Na₂Bi₂S₃Te in No. 8 (uniaxial [100] strain of +1.6%, laterally clamped) was studied in PBE, where its CBM effective mass equals 0.21 m₀.

GeSiO4 in I-4 (+2.4% biaxial strain in the (110) plane) was studied in PBE, where its CBM effective mass equals 2.14 m₀.

Within mBJ, CaMgNF in No. 119 is found to have a CBM effective mass of 0.41 m₀.

BaSrTi₂O₆ (barium strontium titanium oxide) in No. 225 ((001) plane strained biaxially by +1.5%) was studied in r²SCAN, where its CBM effective mass equals 0.64 m₀.

Within MS2, PbHfO3 in I4/m is found to have a CBM effective mass of 0.39 m₀.

Ga₃AlO₆ (gallium aluminum oxide) in No. 146 (uniaxial [112̄0] strain of +1.2%) was studied in PBEsol, where its CBM effective mass equals 0.27 m₀.

A nanosheet of WMoTe₄ (tungsten molybdenum telluride) (+3% uniaxial strain along the shortest lattice vector) was studied in PBE (remark: doubtful: the k-points may have missed a band edge, or a crossing of bands), where its CBM effective mass equals 0.40 m₀.

Within PBE+U, scheelite LuVO₄ is found to have a CBM effective mass of 2.43 m₀.